Calculated properties

r2SCAN meta-GGA predicts that SrCuAuP in P4/nmm has a principal EFG component V$_{zz}$ at the Sr site of -1.47 ×10²¹ V/m², an electric field gradient asymmetry η at the strontium nucleus of 0.00, a magnitude of e²qQ/h at the Sr site of 10.8 MHz, a highest zero-field quadrupole resonance frequency of the Sr nuclei of 1.80 MHz, a principal EFG component V$_{zz}$ at the Cu site of 1.51 ×10²¹ V/m² and an electric field gradient asymmetry η at the copper nucleus of 0.00.

r2SCAN meta-GGA gives K$_3$NaO(NO$_2$)$_2$ in Immm a principal EFG component V$_{zz}$ at the Na site of -5.36 ×10²¹ V/m², an electric field gradient asymmetry η at the sodium nucleus of 0.07, a magnitude of e²qQ/h at the Na site of 13.5 MHz, a highest zero-field quadrupole resonance frequency of the Na nuclei of 6.75 MHz, a principal EFG component V$_{zz}$ at the N site of -11.7 ×10²¹ V/m² and an electric field gradient asymmetry η at the nitrogen nucleus of 0.33.

r2SCAN meta-GGA gives Sr$_3$Au$_3$Al$_2$ in Cmcm a principal EFG component V$_{zz}$ at the Al site of 1.44 ×10²¹ V/m², an electric field gradient asymmetry η at the aluminum nucleus of 0.05, a magnitude of e²qQ/h at the Al site of 5.11 MHz and a highest zero-field quadrupole resonance frequency of the Al nuclei of 1.53 MHz.

r²SCAN+U+rVV10 predicts that K2NaVI6 in R-3 has a principal EFG component V$_{zz}$ at the K site of 1.07 ×10²¹ V/m², an electric field gradient asymmetry η at the potassium nucleus of 0.00, a magnitude of e²qQ/h at the K site of 1.56 MHz, a highest zero-field quadrupole resonance frequency of the K nuclei of 0.778 MHz, a principal EFG component V$_{zz}$ at the Na site of 0.147 ×10²¹ V/m² and an electric field gradient asymmetry η at the sodium nucleus of 0.00.